Calculated properties

## C17H13CuN3O6 [C2]
HSE06 results
largest absolute integrated magnetization in any Cu atomic sphere: 0.75 μB

## NaTl3Fe2Cl8 [C2]
HSE06 results
largest absolute integrated magnetization in any Fe atomic sphere: 3.48 μB